Computed values

| compound | system | functional | remark | result |
|---|---|---|---|---|
| amorphous SiO2 with 4.1 OH per nm² | reaction O-H* + O-SiH2Me* → (O)2SiHMe* + H2 (later ligand exchange; following O-H* + SiH3Me → O-SiH2Me* + H2; the grafted Si is bonded to one O of the surface), 1.45 nm² cell | RPBE//r²SCAN+rVV10 | r2SCAN+rVV10 missed its lab check on barriers; one patch of a glass that a learned potential made | activation barrier 1.45 eV; reverse barrier (from the adsorbed products) 2.08 eV |
| otherwise hydrogen-terminated Ge(110) surface | reaction I* + H* → HI(g) (recombinative desorption) at two top atoms that face each other across a trough (Ge-I and Sn-H), slab model with a 1.36 nm² lateral cell | rev-vdW-DF2//r²SCAN+rVV10 | r2SCAN+rVV10 missed its lab check on barriers; no saddle was found | activation barrier 1.84 eV |
| β-Si3N4(0001) with 6.0 NH2 and 6.0 NH per nm² | etch step (*N)SiF3 + COF2(g) → *N(COF) + SiF4(g) (COF2 breaking the last Si-N back bond; once the site has reacted with 2 HF; the site also has a dative bond), 1.50 nm² cell | HSE06-D3(BJ)//r²SCAN+rVV10 | r2SCAN+rVV10 missed its lab check on barriers; a higher saddle may lie on the way; a lower path may exist; other bonds change too; the reference surface relaxed to a lower form; the saddle covers only a later part of the step | activation barrier (from the adsorbed state) 2.66 eV; transition-state energy (relative to the separated reactants) 2.30 eV; overall barrier (largest rise from any state to a later one, desorption included) 2.66 eV |
| bare Cu(111) surface | reaction NH3 → NH2* + H* (dissociative adsorption), slab model with a 0.88 nm² lateral cell | r²SCAN+rVV10 | this method missed its lab check on barriers | activation barrier (from the adsorbed state) 1.59 eV; transition-state energy (relative to the separated reactants) 0.78 eV; reverse barrier 1.04 eV |
| MgCl2(10-14) | ligand transfer Cl* + Ga(CH3)3 → CH3* + GaCl(CH3)2, which hands CH3 to a top Mg atom (originally bonded to 5 Cl), periodic surface cell, 1.56 nm² in area | RPBE//r²SCAN+rVV10 | r2SCAN+rVV10 missed its lab check on barriers; no saddle was found | activation barrier (from the adsorbed state) 0.82 eV; overall barrier (largest rise from any state to a later one, desorption included) 1.07 eV |
| (0001)-oriented 4H-SiC in which every outermost silicon atom carries one hydrogen atom | etch step (*C)3Si• + ClF3(g) → (*C)3SiF + ClF2(g) (the dangling bond taking F from ClF3), simulation box with 0.98 nm² in-plane area | r²SCAN+rVV10 | this method missed its lab check on barriers; no saddle was found; on the hexagonally stacked one of this polytype's two terraces; semilocal DFT tends to lower or remove radicals' barriers | activation barrier (from the start of the path) 0.00 eV |
| Ge(001) 2×1 surface without co-adsorbates | reaction Br* + H* → HBr(g) (recombinative desorption) at facing atoms of two dimer rows (Ge-Br and Ge-H), slab model with a 2.56 nm² lateral cell | rev-vdW-DF2//r²SCAN+rVV10 | r2SCAN+rVV10 missed its lab check on barriers; no saddle was found | activation barrier 1.51 eV |
| β-ZrF4(100) with one extra ZrF4 unit | ligand transfer F* + HBr → Br* + HF, which hands Br to the added Zr atom (originally bonded to 6 F), periodic surface cell, 1.54 nm² in area | RPBE//r²SCAN+rVV10 | r2SCAN+rVV10 missed its lab check on barriers | activation barrier (from the adsorbed state) 0.42 eV; transition-state energy (relative to the separated reactants) 0.43 eV; reverse barrier (from the adsorbed products) 0.16 eV |
| clean GaAs(110) | reaction CBr4(g) → CBr3* + Br* (dissociative adsorption; CBr3 goes to the As atom and Br to the Ga atom) at two top atoms that face each other across a trough (bare Ga and bare As), 1.35 nm² cell | r²SCAN+rVV10 | this method missed its lab check on barriers; a spin crossing wasn't calculated | activation barrier (from the adsorbed state) 0.31 eV; transition-state energy (relative to the separated reactants) -0.33 eV; reverse barrier 1.42 eV; overall barrier (largest rise from any state to a later one) 0.31 eV |
| clean Si0.5Ge0.5(100)-p(2×2) with buckled dimers | etch step (*Ge)(*Si)(*SiI)GeI → (*Ge)(*Si)GeI2 + *Si (I moving from its neighbour; once the site has reacted with 1 I2), simulation box with 1.22 nm² in-plane area | HSE06-D3(BJ)//r²SCAN+rVV10 | r2SCAN+rVV10 missed its lab check on barriers; a higher saddle may lie on the way; one random arrangement of the alloy; other bonds change too; the saddle covers only a later part of the step | activation barrier 0.49 eV |
| Si(001) 2x1 (rest of the surface covered with Cl) | reaction GeH3SiH3(g) → GeH3* + SiH3* (dissociative adsorption) at the two atoms of one dimer (bare Si and bare Si), simulation box cross-sectional area: 2.36 nm2 | RPBE//r²SCAN+rVV10 | r2SCAN+rVV10 missed its lab check on barriers; a lower path may exist | activation barrier (from the adsorbed state) 1.28 eV; transition-state energy (relative to the separated reactants) 1.19 eV; reverse barrier 2.66 eV |
| H-covered InN(000-1) | reaction NH2(g) + H* → NH3(g) (abstraction by a radical) at a surface N atom, H on three top atoms in four, 1.30 nm² cell | rev-vdW-DF2//r²SCAN+rVV10 | r2SCAN+rVV10 missed its lab check on barriers; the barrier may be largely the molecule's release from another site | activation barrier (from the adsorbed state) 0.48 eV; transition-state energy (relative to the separated reactants) -0.25 eV; reverse barrier (from the adsorbed products) 0.41 eV |